First-principles data

Bi2InOSc in P4/mmm, #123 | DFT (r2SCAN) | D_calc: 8.354 g/cc | mean nearest-neighbour (NN) spacing: 2.566 Å | cell parameter a: 5.384 Å | c lattice constant: 4.072 Å | mean distance d_avg of the 2 nearest atoms from the Bi site: 2.692 Å
Mn3Pt in R-3m, #166 | DFT (PBEsol) | D_calc: 12.89 g/cc | mean nearest-neighbour (NN) spacing: 2.540 Å | mean nearest-neighbour (NN) distance of platinum for a coordination number of 12: 2.540 Å
B3Ni2Pt in C2/m, #12 | DFT (r2SCAN) | D_calc: 9.869 g/cc | mean nearest-neighbour (NN) spacing: 1.924 Å | cell parameter a: 4.910 Å | unit-cell parameter b: 8.564 Å | c lattice constant: 5.666 Å | angle β between the conventional lattice vectors a and c: 103.0 °
BaScSe2 in R-3m, #166 | DFT (r2SCAN) | D_calc: 5.266 g/cc | mean nearest-neighbour (NN) spacing: 2.903 Å | cell parameter a: 4.137 Å | c lattice constant: 21.71 Å | mean distance d_avg of the 6 nearest atoms from the Ba site: 3.223 Å
F6H3In2Tl in C2/m, #12 | DFT (PBEsol) | D_calc: 4.053 g/cc | mean nearest-neighbour (NN) spacing: 1.548 Å | c lattice constant: 5.482 Å | angle β between the conventional lattice vectors a and c: 116.4 ° | mean nearest-neighbour (NN) distance of thallium for a coordination number of 6: 2.792 Å | mean nearest-neighbour (NN) distance of indium for a coordination number of 6: 2.743 Å
TiV2CN2 in P3m1 | DFT (r2SCAN) | D_calc: 5.720 g/cc | mean nearest-neighbour (NN) spacing: 2.075 Å | cell parameter a: 2.815 Å | c lattice constant: 8.030 Å | mean distance d_avg of the 6 nearest atoms from the V site: 2.074 Å
half-Heusler MgPtSb, -0.5% biaxial strain in the (110) plane | DFT (r2SCAN) | D_calc: 9.139 g/cc | mean nearest-neighbour (NN) spacing: 2.716 Å | minimum first-shell distance around Sb: 2.716 Å | maximum distance from Sb to its first-shell neighbors: 2.724 Å | out-of-plane strain ε⊥ for the (110) orientation: 0.478 %
I5Li3Rb2 in C2/m, #12 | DFT (PBEsol) | D_calc: 3.910 g/cc | mean nearest-neighbour (NN) spacing: 2.934 Å | cell parameter a: 15.82 Å | unit-cell parameter b: 4.588 Å | c lattice constant: 10.80 Å | angle β between the conventional lattice vectors a and c: 116.4 °